Calculated properties

At the LDA level, AgPtCuAl [P4/mmm] (2 + 2 superlattice) (remark: doubtful: the k-mesh, or the interpolation on it, may be too coarse) shows a density of states N(E) averaged over approximately E_F ± 0.4 eV of 0.275 states/eV per atom. At the PBEsol level, Sn [P6_3/mmc] (remark: doubtful) shows a density of states N(E) averaged over approximately E_F ± 0.4 eV of 0.568 states/eV per atom. At the PBEsol level, VTaHf2Li4 [Pmm2] (superlattice with 2/2 periodicity) shows a density of states N(E) averaged over approximately E_F ± 0.4 eV of 0.791 states/eV per atom. According to PBE, RhPdCu6N2 [P4/mmm] (superlattice with 1/1 periodicity) (remark: doubtful) has a density of states N(E) averaged over approximately E_F ± 0.4 eV of 0.417 states/eV per atom. According to PBEsol+D3, rhombohedral Bi [R-3m] (remark: doubtful: the k-mesh, or the interpolation on it, may be too coarse) has a density of states N(E) averaged over approximately E_F ± 0.4 eV of 0.204 states/eV per atom. According to PW91, NiCoSi2Ge2 [P4mm] (superlattice with 1/1 periodicity) has a density of states N(E) averaged over approximately E_F ± 0.4 eV of 0.260 states/eV per atom. At the PBEsol level, HfZrN2 [C2/m] shows a density of states N(E) averaged over approximately E_F ± 0.4 eV of 0.306 states/eV per atom. According to AM05, MgAgY [P6_3/mmc] has a density of states N(E) averaged over approximately E_F ± 0.4 eV of 0.791 states/eV per atom.